DFT results

Calculations on a shorted MIM capacitor with a wurtzite Al₀.₆₇Sc₀.₃₃N(0001) dielectric and Pt(111) electrodes (8 cation planes thick, ordered alloy with zigzag chains of the rarer cation, fcc Pt strained to fit the film, single domain, with 1/3 F added for each outermost cation at its top interface, polarized away from the top interface) with PBEsol on r2SCAN+rVV10 geometries (remark: not checked against measurements; an interface reacted; includes any change in the interface's reconstruction) yield an energy change from the stoichiometric interface (relative to F2 at 0 K, uncorrected) of -2.21 eV per F added.
With PBEsol with a finer k-mesh on r2SCAN+rVV10 geometries, we obtain for a shorted MIM capacitor with a wurtzite Al₀.₆₇Sc₀.₃₃N(0001) dielectric and Mo(110) electrodes (8 cation planes thick, ordered alloy with zigzag chains of the rarer cation, bcc Mo strained to fit the film, single domain, with 1/3 F added for each outermost cation at its top interface, polarized toward the top interface) (remark: not checked against measurements; includes any change in the interface's reconstruction) an energy change from the stoichiometric interface (relative to F2 at 0 K, uncorrected) of -3.52 eV per F added.
Calculations on a zero-bias junction of w-Al₀.₆₇Sc₀.₃₃N(0001) with Ti-terminated TiN(111) on both sides (8 cation planes thick, ordered alloy with zigzag chains of the rarer cation, rock-salt TiN strained to fit the film, single domain, with 1/3 F added for each outermost cation at its top interface, polarized away from the top interface) with RPBE on r2SCAN+rVV10 geometries (remark: not checked against measurements; the electrode is strained by up to 5.6%; an interface reacted; includes any change in the interface's reconstruction) yield an energy change from the stoichiometric interface (relative to F2 at 0 K, uncorrected) of -2.58 eV per F added.